Calculated properties

formula & case & method & ionization potential (IP) [eV] \\
\hline
GeBiSbTe4 & 2D sheet & r²SCAN & 5.1 \\